Rb2S (Pnma), (010) surface, 5.0 Å film | SCAN | E_vac − E_CBM 0.69 eV